Calculated properties

Crystal & Space group & Method & Mean distance from the Sc site to its 6 nearest neighbours [Å] \\
\hline
Sc2Hf2O7 & C2/m & DFT-HSE06 & 2.164 \\
ScVO4 & P2/c & DFT-PBEsol & 2.173 \\
monoclinic Sc2SnSe4 & C2/m, monoclinic & DFT-r2SCAN & 2.728 \\